Computed values

According to r²SCAN, VWCrRh₉ [R3m] has a volume of 13.7 Å³/atom.